Calculated properties

formula	system	functional	remark	mean ICOHP per O–Ti bond for added O coordinated to 2 Ti and lying more than 0.6 Å below at least one of them [eV]	average ICOBI(O–Ti) (added O bound to 2 Ti, one or more of which sit over 0.6 Å above it)
initially bare TiN(100), after adsorbing 22.4 O per nm²	0.71 nm² cell	r2SCAN+rVV10	a rebuilt layer, which a real surface needn't reach; from a provisional projection; the slab may be too thin	-6.36	1.02